DFT results

* LiScTeS₄ (Imma): r²SCAN Vzz(Li) 0.047 ×10²¹ V/m², electric field gradient asymmetry η at the lithium nucleus 0.87, Li NQCC (absolute value) 0.045 MHz, highest-frequency Li NQR line 0.025 MHz, Vzz(Sc) 1.04 ×10²¹ V/m², electric field gradient asymmetry η at the scandium nucleus 0.24
* SrAgAu₂Al (I4̄m2): r²SCAN mean ε2 over 800–2500 nm (interband only, no Drude term) 35